First-principles data

[r2SCAN+rVV10] initially unpassivated aluminum (110) surface with oxygen adsorbed to an areal density of 17.8 atoms/nm², removal of one surface atom as AlO(g), 0.90 nm^2 surface supercell (remark: not checked against measurements; a rebuilt layer, which a real surface needn't reach; an upper bound): removal energy (at the easiest site found, with any ligands taken from the surface) = 7.34 eV